Simulation summary

When the (010) surface of Rh2CuAl8 (C2/m) (20.4 Å film) is calculated with AM05, the work function is 4.20 eV. When the (110) surface of VNi5 (C2/m) (9.4 Å film) is calculated with r²SCAN, the work function is 4.79 eV.